Computed values

compound	case	functional	WF [eV]
VIr8	(110) film, about 11 Å thick ({100} on the underlying cubic axes), with Rh for the outermost Ir	SOGGA	4.9